First-principles data

r²SCAN gives FeSi-type PtAl a states at the Fermi level of 0.14 per eV per atom.